{"compound": "LaNiAs (lanthanum nickel arsenide)", "space_group": "I41md", "system": "cell parameters taken from LaPtAs", "method": "HSE06", "computed E_g [eV]": 0.00}